{"compound": "Tl4PbTe3", "space_group": "I4/mcm", "system": "+2.25% biaxial strain in the (001) plane", "method": "PBEsol", "elastic strain energy [meV/atom]": 5.142, "mean in-plane stress σ_∥ (positive = tensile) [GPa]": 1.293}
{"compound": "TiN", "system": "+1.5% uniaxial strain along [111], other dimensions held", "method": "GFN1-xTB (tight binding)", "elastic strain energy [meV/atom]": 3.076, "tension-positive uniaxial stress [GPa]": 5.336}
{"compound": "GaAlNAs", "space_group": "Pmm2", "system": "+1.5% uniaxial strain along [100], other dimensions held", "method": "PBE", "elastic strain energy [meV/atom]": 1.784, "tension-positive uniaxial stress [GPa]": 2.425}
{"compound": "Ba2TiSnO6", "space_group": "P4/mmm", "system": "-1% biaxial strain in the (110) plane", "method": "PET-OMat-S (machine-learned potential)", "elastic strain energy [meV/atom]": 2.779, "mean in-plane stress σ_∥ (positive = tensile) [GPa]": -3.262}
{"compound": "theta-Al2O3", "system": "+3% biaxial strain in the (001) plane", "method": "PBE", "remark": "doubtful", "elastic strain energy [meV/atom]": 20.38}
{"compound": "HgSiN2", "space_group": "P3m1", "system": "+1.2% biaxial strain in the (11-20) plane", "method": "MACE-MPA-0 (machine-learned potential)", "elastic strain energy [meV/atom]": 3.760, "mean in-plane stress σ_∥ (positive = tensile) [GPa]": 3.992}
{"compound": "Sc3InGaN5", "space_group": "I4mm", "system": "-0.5% uniaxial strain along [001]", "method": "SevenNet-0 (machine-learned potential)", "elastic strain energy [meV/atom]": 0.247, "tension-positive uniaxial stress [GPa]": -1.379}
{"compound": "CuGaS2", "space_group": "P3m1", "system": "+2% biaxial strain in the (10-10) plane", "method": "PBE", "elastic strain energy [meV/atom]": 5.726, "mean in-plane stress σ_∥ (positive = tensile) [GPa]": 2.305}
{"compound": "Ga3AlO6", "space_group": "Cm", "system": "-1% uniaxial strain along [001]", "method": "LDA", "elastic strain energy [meV/atom]": 0.750, "tension-positive uniaxial stress [GPa]": -2.379}
{"compound": "RbNaHI", "space_group": "P4mm", "system": "-1% uniaxial strain along [001]", "method": "SevenNet-0 (machine-learned potential)", "elastic strain energy [meV/atom]": 0.231, "tension-positive uniaxial stress [GPa]": -0.213}
{"compound": "tetragonal PbTiO3", "space_group": "P4mm", "system": "+2% biaxial strain in the (001) plane, other dimensions held", "method": "LDA", "elastic strain energy [meV/atom]": 11.03, "mean in-plane stress σ_∥ (positive = tensile) [GPa]": 6.995}
{"compound": "InGa3Se2S2", "space_group": "P3m1", "system": "-0.75% biaxial strain in the (0001) plane", "method": "optB88-vdW", "elastic strain energy [meV/atom]": 0.932, "mean in-plane stress σ_∥ (positive = tensile) [GPa]": -0.820}